Crystal; Symmetry; Case; Functional; Remark; Result
1T-palladium diselenide; -; at 1 GPa; r²SCAN+D3(BJ); -; lowest zone-center optical phonon frequency (negative if imaginary) 122.7 1/cm
Ga4AlAs3Sb2; R3m, rhombohedral; +2.4% biaxial strain in the (10-10) plane; PET-OMAD-S+D3(BJ) (machine-learned potential); -; lowest zone-center optical phonon frequency (negative if imaginary) 33.99 1/cm
Cd2SiO4 (cadmium orthosilicate); I4/mmm, tetragonal; -; vdW-DF3-opt2; -; lowest zone-center optical phonon frequency (negative if imaginary) 96.97 1/cm
Y4Hf3ZrAs4; C2/m; -; r²SCAN; -; lowest zone-center optical phonon frequency (negative if imaginary) 13.26 1/cm
KGaSe2; I4/mcm, tetragonal; on the lattice of KGaPo2; HISS; -; lowest zone-center optical phonon frequency (negative if imaginary) -50.74 1/cm
cubic indium(III) oxide; -; +2.4% biaxial strain in the (001) plane, other dimensions held; PBEsol; -; lowest zone-center optical phonon frequency (negative if imaginary) 96.05 1/cm
Ga3PSb2; I-4m2, tetragonal; at 1 GPa; PBEsol; -; "lowest zone-center optical phonon frequency (negative if imaginary) 45.81 1/cm; mean phonon thermal conductivity κph at a temperature of 300 K 16.47 W m⁻¹ K⁻¹; lattice thermal conductivity perpendicular to the c axis at 300 K 17.89 W m⁻¹ K⁻¹; isotropic average of the lattice thermal conductivity tensor at 300 K in the absence of isotopic disorder 16.81 W m⁻¹ K⁻¹"
KTaO3 (KTO); Pm-3m, cubic; started as Pm-3m; LDA; doubtful; lowest zone-center optical phonon frequency (negative if imaginary) 114.2 1/cm
FeCoAl2; Fm-3m, cubic; at 5 GPa; EAM (force field); -; lowest zone-center optical phonon frequency (negative if imaginary) 207.6 1/cm
CsNa2ScCl6; R3, rhombohedral; -; PBEsol; -; "lowest zone-center optical phonon frequency (negative if imaginary) 28.27 1/cm; ⟨ε∞⟩ 2.825; direction-averaged n(0) 1.681; ne − no -0.006"
PtZn2Cu; Cmmm, orthorhombic; -; HSE06; -; lowest zone-center optical phonon frequency (negative if imaginary) 70.24 1/cm
Ti5Pd; Cmmm; -; HSE03; -; lowest zone-center optical phonon frequency (negative if imaginary) 29.25 1/cm
Ba2OPo; P4/nmm; -; PBEsol; -; "lowest zone-center optical phonon frequency (negative if imaginary) 29.95 1/cm; ⟨ε∞⟩ 6.116; direction-averaged n(0) 2.473; ne − no -0.137"
BaMgS2O8; R-3, rhombohedral; +1.2% biaxial strain in the (10-10) plane; PBEsol; -; "lowest zone-center optical phonon frequency (negative if imaginary) 83.68 1/cm; ⟨ε∞⟩ 2.782; direction-averaged n(0) 1.668"
ZrHfNiSi3; Amm2; on the lattice of ZrTiNiSi3; PET-OMat-S (machine-learned potential); -; lowest zone-center optical phonon frequency (negative if imaginary) 136.9 1/cm
TiNI (titanium nitride iodide); P4/nmm, tetragonal; -; rVV10; -; lowest zone-center optical phonon frequency (negative if imaginary) -66.23 1/cm